{"formula": "KNO₂W", "sg": "P4mm", "xc": "r2SCAN", "static dielectric constant κ": 34}